Calculated properties

r2SCAN+rVV10//rev-vdW-DF2 run on the reaction NHN* → N2* + H* on Ru(10-11) (remark: the same calculation in rev-vdW-DF2 missed its lab check) finished: activation barrier from the adsorbed reactant = 0.87 eV
r2SCAN+rVV10//rev-vdW-DF2 run on dissociation of MoO(acac)* into Mo(acac)* and O* on Mo(110), acac: acetylacetonate (remark: the same calculation in rev-vdW-DF2 missed its lab check; the barrier may be far too high, as the path may not begin at the reactant's lowest pose) finished: activation barrier from the adsorbed reactant = 1.13 eV